| crystal | system | functional | remark | O 1s binding energy shift without final-state effects, relative to the O average in the defect-free film [eV] | change in the atom's initial-state O 1s binding energy on introducing the defect [eV] |
|---|---|---|---|---|---|
| InGaZnO4 with an amorphous structure | O atom (bonded to 3 In; 2.67 Å from the defect) at an O vacancy (charge 0; the missing O was bonded to 2 In and 2 Zn; nearest metals In at 1.7 Å, Zn at 1.8 Å, In at 2.4 Å, Ga at 3.0 Å and Zn at 3.5 Å) | DFT-r2SCAN | not checked against measurements; a learned potential made the glass; includes a lasting rearrangement of the glass; with the core hole its sign may differ | -0.19 | 0.04 |